First-principles data

Within r2SCAN+rVV10, initially bare 4H-SiC(11-20) after adsorption of 0.9 S per nm² (surface unit cell of 1.07 nm²) is found to have a number of back bonds broken in the simulation cell of 0.
Within r2SCAN ΔSCF, an O atom (of a hydroxyl; neighbours Ga at 1.88 Å (which has 4 O), Zn at 2.02 Å (4 O); H at 0.980 Å; 0.98 Å from the defect) at interstitial H (charge +1; as a hydroxyl; nearest metals Ga at 2.4 Å, Zn at 2.4 Å, Ga at 2.6 Å, Ga at 3.1 Å and Ga at 3.3 Å) in amorphous Ga-Zn oxide (Ga:Zn = 2:1) (remark: a learned potential made the glass; without the cell's charged background, about 0.2 eV higher per unit of positive charge) is found to have an O 1s core-level binding energy shift relative to the O average in the defect-free film of 1.56 eV.
Within r2SCAN+rVV10, the reaction O-BH2* + H2O → O-BH(OH)* + H2 (co-reactant's ligand exchange; following O-H* + BH3 → O-BH2* + H2; the grafted B is bonded to one O of the surface) on α-cristobalite SiO2(101) surface with 4.9 single silanol groups/nm² (1.63 nm² surface cell) (remark: charges from the smooth valence density) is found to have a net charge on the reacting B atom from Bader analysis of the transition state of 2.12 e.
Within DFT (PBEsol), rock-salt MgO with 2 B in place of Mg and 2 N in place of O in a 16 f.u. cell (lowest arrangement found, stress-free, space group Cc, pseudocubic axes a ≤ b ≤ c) (remark: the same calculation in PBEsol on the r2SCAN+rVV10 structure missed its lab check; the rock-salt cell is probably only metastable) is found to have an ε∞ along a of 3.26, an ε^∞_bb of 3.35 and a c-axis electronic dielectric constant of 3.31.
An N atom (in C8H25HfN4; bonded to H, 2 C and Hf; donating an H bond to O) of reacted Hf(NMe2)4 (turned into C8H25HfN4 (with H from the slab, on In and O)) on hydroxylated bixbyite In2O3(111), with 3.4 bridging OH per nm² (coverage 0.56 per nm²) was studied in PBEsol ΔSCF on r2SCAN+rVV10 geometries (remark: not checked against measurements; other products may be lower), where its shift of the nitrogen 1s binding energy from that of nitrogen bonded to 2 C and one Hf in tetrakis(dimethylamino)hafnium vapour equals 0.48 eV.
(In, F) co-doped anatase TiO2 (1 In_Ti + 1 F_O in 16 f.u.) (lowest-energy ordering located, σ = 0, SG Pmm2, ideal anatase setting with a ≤ b, monodomain, 0 K, fixed strain) was studied in DFT-LDA (remark: the same calculation in r2SCAN+rVV10 missed its lab check), where its effective k value along b over ±1 MV/cm equals 63.0, its field-induced polarization along b at 1 MV/cm equals 5.49 μC/cm² and its stored energy density at 1 MV/cm along the b axis equals 2.61 J/cm³.
Within HSE06 hybrid DFT, the boron–yttrium complex (B_Al–Y_Al) in aluminium nitride (charge -1, spin 1/2, about Cs symmetry, nucleus: N with 4 Al at 1.85 to 1.89 Å, 2.98 Å from the atom with the most spin) is found to have a ¹⁴N A-tensor eigenvalue of smallest magnitude of 18.2 MHz, a ¹⁴N HFC principal value Aii (second largest in magnitude) of 18.3 MHz, a largest-magnitude principal component of the nitrogen-14 hyperfine interaction of 23.8 MHz and a core-polarization contribution to the ¹⁴N isotropic hyperfine coupling constant of -1.36 MHz.
An ordered monolayer of the phosphonic acid C12H27O3P (R-PO(OH)2 → RPO3H* + ½ H2, R = dodecyl) on pristine (100) face of ZrN was studied in optB88-vdW on rev-vdW-DF2 geometries (remark: not checked against measurements; a small difference, which magnifies errors), where its grafting energy per additional molecule between grafting densities of 3.18 and 3.82 nm⁻² (negative = favourable) equals -5.7 eV and its grafting energy per additional molecule between grafting densities of 3.82 and 4.77 nm⁻² (negative = favourable) equals -5.3 eV.
a V_O + SH complex near the a-SiO2/a-InGaZnO4 interface (0.8 Å deep in a-InGaZnO4, measured from interface 1) was studied in r2SCAN meta-GGA (remark: one site in one model; the glass itself may hold the carrier; the passivant doesn't stay bonded at the defect; includes a wider rearrangement of the stack; an unsure charge correction; the same calculation in HSE06 missed its lab check), where its (+6/+5) charge transition level above the VBM of amorphous InGaZnO4 equals 0.49 eV and its (+5/+1) charge transition level above the VBM of amorphous InGaZnO4 equals 0.95 eV.
Within rev-vdW-DF2, Ni(dmap)2 adsorbed on Al-terminated Ni2Al3(10-11) (dmap: 1-dimethylamino-2-propoxide) (remark: this method missed its lab check) is found to have an E_ads (negative if bound) of -5.39 eV and a formation energy relative to Ni(s), CH4(g), H2O(g), NH3(g) and H2(g) of 4.42 eV.
Within r2SCAN meta-GGA, the (101) surface of ZrO2 (space group P42/nmc) (tetragonal structure, 17.8 Å slab, cut between atomic planes 1.17 Å apart, with O outermost on both sides, reconstructed in a cell of 3.60 × 12.70 Å, for the Zr atom 0.89 Å below the outermost atom) is found to have a partial charge from Bader analysis of 2.65 e and a minimum Zr-O distance of 2.032 Å.
Within r2SCAN meta-GGA, an O atom (bonded to 2 In and 1 Ga; 2.70 Å from the defect) at an O vacancy with one H 5.5 Å away (charge +1; as H on metal; the missing O was bonded to 1 In and 2 Ga; the metals nearest to the vacant site are Ga at 1.8 Å, Ga at 2.1 Å, In at 2.3 Å, Ga at 2.8 Å and Ga at 3.3 Å) in a-InGaZnO (In:Ga:Zn = 2:3:1) (remark: not checked against measurements; a learned potential made the glass; without the cell's charged background, about 0.2 eV higher per unit of positive charge; with the core hole its sign may differ) is found to have an initial-state contribution to the O 1s binding energy shift from the average over O atoms in the defect-free film of 0.09 eV and a change in the atom's initial-state O 1s binding energy on introducing the defect of 0.00 eV.